LAK on r2SCAN geometries run on amorphous InGaZnO_x (In/Ga/Zn molar ratio 2/1/3), In atom (bonded to 6 O; 2.49 Å from the defect) at interstitial H (charge -1; as a hydroxyl; nearest metals Zn at 2.3 Å, Zn at 2.4 Å, Zn at 2.5 Å, In at 2.5 Å and Zn at 2.7 Å) (remark: such values missed their lab check, which had only other elements; a learned potential made the glass; it may ionize in a larger cell; metals trap two of the electrons, and in HSE06 such forms are almost never as stable as charge +1; includes a lasting rearrangement of the glass) finished: quadrupole coupling C_Q of ¹¹⁵In = -152 MHz
r2SCAN-D4//PBE0-D3(BJ) run on gas-phase reaction Al(NHMe)3 → AlH(NHMe)2 + HN=CH2 (remark: not checked against measurements) finished: reaction enthalpy at 298 K = 184.7 kJ/mol
hybrid DFT (HSE06) run on beta-Si3N4 (P63/m), vacancy of N next to a vacancy of Si, charge 0, spin 1/2, on the N site with 3 Si at a mean 1.73 Å, about Cs symmetry, nucleus: Si with 4 N at 1.63 to 1.77 Å, 4.28 Å from the atom with the most spin, mean of 2 alike (remark: the isotropic part lacks core polarization) finished: principal ²⁹Si hyperfine value (smallest in size) = 0.83 MHz, principal ²⁹Si hyperfine value (middle in size) = 1.92 MHz, principal ²⁹Si hyperfine value (largest in size) = 2.24 MHz
RPBE on rescaled r2SCAN geometries run on rhodium aluminide (#221), free-standing (110) slab, 0.63 nm thick,, 3 atomic layers, with 8 F atoms/nm² adsorbed in an ordered layer on the top face, 300 K, current along [001] (remark: not checked against measurements) finished: ballistic conductance per width = 5.13 G₀/nm, ballistic conductance per cross-sectional area = 0.621 ×10¹⁵ S/m², ratio to the bulk's ballistic conductance per area = 1.30, ratio to the bulk's conductivity (at the same constant relaxation time) = 0.993, ratio to the clean film's ballistic conductance (along the same crystal direction) = 0.782
HSE06+D3(BJ)//r2SCAN+rVV10 run on 4-atom iridium nucleus on the clean monoclinic HfO2(-111) surface, lowest form found, unreacted with the surface (remark: the same calculation in r2SCAN+rVV10 missed its lab check; rests on an intact structure that is metastable against reacting with the surface) finished: binding energy per atom against isolated adatoms (positive if bound) = 1.81 eV, energy to split into adsorbed clusters of 2 and 2 atoms = 2.85 eV
DFT (r2SCAN) run on carborundum (#216), in tension along [100], other stresses relaxed finished: true tensile stress (at 15% tensile strain) = 56.7 GPa, true tensile stress (at 17.5% tensile strain) = 65.3 GPa, true tensile stress (at 20% tensile strain) = 73.2 GPa, true tensile stress (at 22.5% tensile strain) = 80.3 GPa, true tensile stress (at 25% tensile strain) = 86.4 GPa, true tensile stress (at 27.5% tensile strain) = 91.4 GPa
r2SCAN+rVV10 run on missing O atom near the interface of amorphous HfO2 with amorphous SiO2, 2.0 Å into the amorphous HfO2 from interface 1, total charge 0, reaction: among the atoms of the O vacancy + H2, a step that breaks Hf-H, Hf-O, Hf-H, Hf-O, Hf-O and Hf-H and forms Hf-O, Hf-H, Hf-O, Hf-O, Hf-O, Hf-O, Hf-H, Hf-H and O-Si (remark: one path at one site in one model; may include a change elsewhere in the stack; the start was held apart, and is no minimum; the start differs between HSE06 and r2SCAN; not checked against measurements) finished: energy of the initial state relative to the neutral site alone and H2 in the gas = 0.08 eV
LAK on r2SCAN geometries run on non-crystalline InGaZnO4, O atom (bonded to 1 In, 1 Ga and 1 Zn; 2.87 Å from the defect) at interstitial H (charge -1; as H on metal; nearest metals Ga at 1.6 Å, Ga at 2.1 Å, Zn at 3.3 Å, In at 3.3 Å and Ga at 3.3 Å) (remark: such values missed their lab check; a learned potential made the glass; usually not the lowest form at this charge) finished: quadrupole coupling C_Q of ¹⁷O = 4.55 MHz
harmonic transition-state theory on optB88-vdW//rev-vdW-DF2 run on reaction RuCp(CO)2* → RuCp(CO)* + CO* on Ru(10-11) (remark: the same calculation in rev-vdW-DF2 missed its lab check on barriers) finished: log10 of the forward rate constant in s⁻¹ (200 °C) = 11.8, log10 of the forward rate constant in s⁻¹ (300 °C) = 12.1, log10 of the forward rate constant in s⁻¹ (400 °C) = 12.3, log10 of the backward rate constant in s⁻¹ (300 °C, per site at unit coverages) = 7.6
optB88-vdW//r2SCAN+rVV10 run on amorphous Al2O3 with 7.2 OH per 100 Å² of surface, Mo(CO)6 adsorbed on a full inhibitor layer of (dimethylamino)dimethyl(octyl)silane (bound by SiMe2(nOct)(NMe2) + H* → SiC10H23* + C2H7N; 2.7 per nm²), 1.11 nm² cell (remark: not checked against measurements; one patch of a glass that a learned potential made; the slab has a lower form) finished: molecular adsorption energy (negative if bound) = -1.06 eV
r2SCAN+SOC run on hafnium diphosphide (#62), r2SCAN structure, axes b < a < c finished: mean Fermi velocity = 5.23 ×10⁵ m/s
ωB97X-D3(BJ) run on gaseous Al(iBu)2⁺, singlet, cation of: diisobutylaluminium finished: Al-C distance (center to ligand) = 1.915 Å, C-Al-C angle = 170 degrees